Computed values

K5Sb4 [C2/m] by r2SCAN+rVV10 -> minimum plasma frequency over polarization directions 0.43 eV, flat-surface solar absorptance 75 %, plasmonic quality factor −ε_1/ε_2 at 555 nm 0.00, R(555 nm) 26 %, T_vis (daylight, 10 nm thick film) 58 %, polarised reflectance contrast ΔR at 555 nm 30 points
lead bismuth oxybromide [I4mm, no. 107] by r²SCAN -> V/N 20.8 Å³ per atom
K2HgTiO4 [Amm2, no. 38] by HSE06 -> computed smallest direct band-gap energy E_g,dir 3.07 eV, computed E_g (with SOC) 2.46 eV
calcium thiocyanate [C2/c, no. 15], gap: own, wavelength: 589, thickness: 500 by r²SCAN -> birefringence Δn at 589 nm 0.660, Abbe value 16.2
Heusler ScCu2In [Fm-3m] by r²SCAN -> heat of formation -0.36 eV per atom
TlHCl2 [I4/mcm, no. 140] by r2SCAN+rVV10 -> net spin moment 0.00 Bohr magnetons per atom
ThTa2O7 [C2/m] by r²SCAN -> average LTC at room temperature excluding isotope scattering, from r2SCAN Boltzmann transport calculations 2.92 W m⁻¹ K⁻¹, four-phonon contribution to the total scattering rate of heat-carrying phonons at room temperature (BTE, r2SCAN) 14 %
ZrRu2Zn [Fm-3m] by r2SCAN+rVV10 -> width of the photon-energy range with indefinite permittivity 0.00 eV, CIELAB chroma 11, color coordinate L* 74, colour coordinate a* -6, CIELAB yellow-blue coordinate b* 10, minimum plasma frequency over polarization directions 4.72 eV
rubidium calcium bromide [Pnma, no. 62] by r2SCAN+rVV10 -> heat of formation -2.21 eV per atom
Na4Mg3Te [P321] by r²SCAN -> computed VBM–CBM gap 0.00 eV
LiAuGe [F-43m, no. 216] by linear response in PBEsol -> electron-phonon coupling constant λ 0.70
tin dioxide [C2/m, no. 12] by LDA -> net spin moment 0.00 Bohr magnetons per atom
germanium telluride [R-3m, no. 166], spin polarization neglected by r2SCAN+rVV10 -> theoretical density 5.84 g/cm³, cohesive energy 3.35 eV per atom, electronic DOS g(E_F) 0.034 per eV per atom [experiment: GeTe (R3m): density = 6.14 g/cm³, cohesive energy = 589 kJ/mol (heats of formation)]
Cs3BAs2 [C2/c] by G0W0 with the Bethe-Salpeter equation (from r2SCAN) (remark: estimated for the indirect exciton, with the direct one at 2.45 eV) -> computed optical energy gap from BSE on top of G0W0 2.31 eV [experiment: Cs3BAs2 (monoclinic): band gap = 1.8 eV (single crystal)]
lithium tetraiodoaluminate [P-42c, no. 112] by LDA -> V/N 35.5 Å³ per atom
BaPt2Cu2 [I4/mmm, no. 139] by r²SCAN -> heat of formation -0.35 eV per atom